Simulation summary

| Crystal | Symmetry | System | Functional | Remark | Result |
|---|---|---|---|---|---|
| InAlS3 (indium aluminum sulfide) | P63/mmc, #194 | - | r²SCAN | - | hole effective mass (harmonic mean over directions) 0.880 m0 |
| Ni3AgSn2Sb (nickel silver tin antimonide) | Cm, #8 | under biaxial strain of +3% in the (100) plane | HSE06 | - | calculated band gap 0.0 eV |
| intermetallic Cr3Sn | Pm-3n, #223 | - | PBEsol | - | bulk modulus K 218 GPa |
| Cd2Zn3S3Se2 | R3m, #160 | +1.6% uniaxial strain parallel to [0001] | SevenNet-l3i5 (machine-learned potential) | - | strain energy E_s 1.504 meV per atom; uniaxial normal stress (compression negative) 1.277 GPa |
| Li2ScGaSe2Te2 | P1 | - | r²SCAN | doubtful | electron band mass 0.76 m0 |
| intermetallic IrNi2Cu2 | Imm2, #44 | - | vdW-DF2 | - | N(E) within ~0.2 eV of E_F 1.363 states/eV per atom; maximum atom-resolved spin moment 0.001 μ_B |
| CrAs2 | P63/mmc | - | PET-OMat-S (machine-learned potential) | - | formation energy per atom 0.0 eV per atom |
| ZrTa3Zn2 | Fmm2 | - | PET-OMAD-S (machine-learned potential) | - | bulk modulus K 160 GPa |